Calculated properties

Compound & Symmetry & Case & Theory & Result \\
\hline
BaPtSi3 & I4mm & (100) surface, 8.8 Å film & PBEsol & work function 3.69 eV \\
monoclinic AgIn & #6 & - & LDA & volume 19.5 A^3/atom \\